| crystal | case | functional | remark | vertical electron affinity [eV] | adiabatic electron affinity [eV] | anion vertical detachment energy [eV] |
|---|---|---|---|---|---|---|
| gaseous FeO | name: iron monoxide | PBE0-D3(BJ)//ωB97X-D3(BJ) | not checked against measurements | 1.31 | 1.38 | 1.42 |